Computed values

a regular Si-O bond near the interface of HfO2 on Si(001) (0.1 Å into the Si from interface 2, the lower (001) face of Si against HfO2, total charge 0, reaction: Si-O + H2 → Si-H + H-O) was studied in HISS (remark: one path at one site in one model; the products have a lower arrangement; not checked against measurements), where its energy of the final state relative to the neutral site alone and H2 in the gas equals 1.90 eV.
Within r2SCAN+rVV10, an O vacancy in the interfacial region of orthorhombic HfO2(100) on amorphous Al2O3 (0.7 Å into the amorphous Al2O3 from interface 1, total charge 0, reaction: the O vacancy + H2 → 2 H on its cations) (remark: one path at one site in one model; may include a change elsewhere in the stack; not checked against measurements) is found to have an energy of the final state relative to the neutral site alone and H2 in the gas of -1.27 eV.